DFT results

Compound; Symmetry; Case; Functional; Result
Co2PdSi2; P4/mbm; -; TASK; mean density of states in a window of roughly ±0.2 eV centred on EF 0.486 states/eV per atom
RhCo3; P-6m2; [0001] axis strained uniaxially by +1%; DFT (PBEsol); "mean density of states in a window of roughly ±0.2 eV centred on EF 1.107 states/eV per atom; average band velocity magnitude at EF 2.962 10⁵ m/s; spin polarisation in the vicinity of the Fermi level -26.16 %; largest local magnetic moment (spin contribution) 1.736 Bohr magnetons; total energy per atom referenced to zero strain 1.244 meV atom⁻¹; uniaxial tensile stress (negative in compression) 3.706 GPa"
Mo2Ag2CoAl3; P4mm; -; DFT (PBEsol); "mean density of states in a window of roughly ±0.2 eV centred on EF 0.691 states/eV per atom; spin polarisation in the vicinity of the Fermi level -9.86 %; G_Hill 64.72 GPa; Hill-averaged Young's modulus 170.7 GPa; elastic stiffness c11 208.4 GPa; elastic stiffness c12 164.2 GPa"
Cu2NiSn; R3m; at 10 GPa; DFT-LDA; mean density of states in a window of roughly ±0.2 eV centred on EF 0.395 states/eV per atom
Rh2Al3; P-3m1; -; optPBE-vdW; mean density of states in a window of roughly ±0.2 eV centred on EF 0.570 states/eV per atom
MgCoIr2B; P4/mmm; -; hybrid DFT (HSE06); mean density of states in a window of roughly ±0.2 eV centred on EF 0.290 states/eV per atom
BaInSiF; P4/nmm; -; DFT (PBEsol); mean density of states in a window of roughly ±0.2 eV centred on EF 0.110 states/eV per atom
AgRu7; Fm-3m; fixed AgAl7 cell; N12; mean density of states in a window of roughly ±0.2 eV centred on EF 1.712 states/eV per atom
CoPt7Si2; I4/mmm; -; DFT-LDA; "mean density of states in a window of roughly ±0.2 eV centred on EF 0.874 states/eV per atom; spin polarisation in the vicinity of the Fermi level -55.03 %; largest local magnetic moment (spin contribution) 2.152 Bohr magnetons"
CaCd; Pnma; on the lattice of CaZn; DFT (PBEsol); mean density of states in a window of roughly ±0.2 eV centred on EF 0.771 states/eV per atom
RhCu5; R32; -; optB88-vdW; mean density of states in a window of roughly ±0.2 eV centred on EF 0.443 states/eV per atom
CoPdB2; Pmc21; on the lattice of CoNiB2; DFT (r2SCAN); mean density of states in a window of roughly ±0.2 eV centred on EF 0.484 states/eV per atom